DFT results

CrMoO4 in Cmmm (start: HSE06) was studied in DFT (HSE06), where its band gap of the HSE06 run from which G0W0 starts equals 0.83 eV.
trigonal Br₂Cl₂Ni in No. 164 (start: HSE06) was studied in DFT (HSE06), where its band gap of the HSE06 run from which G0W0 starts equals 0.99 eV.
Within DFT (HSE06), rhombohedral lanthanum cobalt manganite in No. 148 (start: HSE06) is found to have a band gap of the HSE06 run from which G0W0 starts of 2.48 eV.
rhombohedral CrCuF₆ in No. 148 (start: HSE06) was studied in DFT (HSE06), where its band gap of the HSE06 run from which G0W0 starts equals 1.72 eV.
post-perovskite ferric oxide was studied in DFT (HSE06), where its band gap of the HSE06 run from which G0W0 starts equals 2.30 eV.
Within DFT (HSE06), monoclinic AgCrF₆Li in No. 5 (start: HSE06) is found to have a band gap of the HSE06 run from which G0W0 starts of 1.30 eV.
triclinic F₆NbV in No. 2 was studied in DFT (HSE06), where its band gap of the HSE06 run from which G0W0 starts equals 1.75 eV.
Within DFT (HSE06), LiMn2FeF8 in P-1 (start: HSE06) is found to have a band gap of the HSE06 run from which G0W0 starts of 2.47 eV.
Within DFT (HSE06), rhombohedral F₆MnNi in No. 148 (start: HSE06) is found to have a band gap of the HSE06 run from which G0W0 starts of 3.69 eV.
tetragonal B₂MnO₄ in No. 82 (start: HSE06) was studied in DFT (HSE06), where its band gap of the HSE06 run from which G0W0 starts equals 5.86 eV.
Within DFT (HSE06), chromium vanadate-III is found to have a band gap of the HSE06 run from which G0W0 starts of 3.79 eV.
Within DFT (HSE06), gamma-manganese dioxide in No. 12 (start: HSE06) is found to have a band gap of the HSE06 run from which G0W0 starts of 2.34 eV.
Within DFT (HSE06), calcite-type vanadium borate is found to have a band gap of the HSE06 run from which G0W0 starts of 2.83 eV.